First-principles data

* Ta3Ti3C4Si2 (space group P-3m1), neutral C interstitial, relative to the pure elements, supercell of 48 atoms: r2SCAN+SOC (remark: doubtful: it includes the strain energy of another functional's geometry) defect formation energy 0.32 eV
* Ir2WNb (space group Pmmm), neutral W monovacancy, relative to the pure elements, supercell of 32 atoms: DFT-PBEsol defect formation energy 2.99 eV
* KP2BiSe6 (space group P21), neutral Se monovacancy (site 6 of 6), relative to the pure elements, supercell of 40 atoms: DFT-HSE06 defect formation energy 1.04 eV
* Al2AgV (space group P4/mmm), neutral Ag on the vanadium site, relative to the pure elements, supercell of 32 atoms: OFR2 (remark: doubtful: it includes the strain energy of another functional's geometry) defect formation energy 0.96 eV
* Ti3ZrO8 (space group P-4m2), neutral Ti monovacancy (site 1 of 2), relative to the pure elements, supercell of 48 atoms: DFT-r2SCAN defect formation energy 16.80 eV
* TiPdNi4 (space group F-43m), neutral Ni vacancy, 24-atom cell, from the pure elements: DFT-PBEsol defect formation energy 1.59 eV
* Zn6S5Se (space group Pm), neutral S monovacancy (site 5 of 5), relative to the pure elements, supercell of 24 atoms: DFT-PBEsol defect formation energy 3.72 eV
* Pd2LaMg (space group R-3m), neutral Pd monovacancy, relative to the pure elements, supercell of 64 atoms: DFT-r2SCAN defect formation energy 1.48 eV
* IrCa2O4 (space group Cmmm), neutral Ca interstitial, relative to the pure elements, supercell of 28 atoms: DFT-r2SCAN defect formation energy -3.89 eV
* SnZrS2Te2 (space group P-3m1), neutral Zr monovacancy, relative to the pure elements, supercell of 24 atoms: r2SCAN+D3(BJ) defect formation energy 6.40 eV
* Nb7TaAsP7 (space group P2), neutral As on the P site (site 3 of 5), relative to the pure elements, supercell of 32 atoms: PET-OMat-S (machine-learned potential) defect formation energy 0.75 eV
* InLa2CaO (space group P4/mmm), neutral O monovacancy, relative to the pure elements, supercell of 30 atoms: r2SCAN+D3(BJ) defect formation energy 7.18 eV